Simulation summary

formula; case; method; lowest harmonic vibrational frequency [cm-1]
gaseous InAsC12H28, the monomer of In2(C8H18As)2(Et)4 (C8H18As has SMILES CC(C)(C)[As-]C(C)(C)C); from the crystal with space group P2/c, 2 formula units per primitive cell; rev-vdW-DF2; 18